First-principles data

amorphous InGaZnO4, O atom (bonded to 2 Ga and 1 Zn; 3.54 Å from the defect) at interstitial H (charge -1; as a hydroxyl; nearest metals Ga at 2.5 Å, Ga at 2.5 Å, Zn at 2.6 Å, Zn at 3.0 Å and In at 3.3 Å) by LAK on r2SCAN geometries (remark: such values missed their lab check; a learned potential made the glass; it may ionize in a larger cell; metals trap two of the electrons, and in HSE06 such forms are almost never as stable as charge +1; includes a lasting rearrangement of the glass) -> quadrupole coupling C_Q of ¹⁷O 5.22 MHz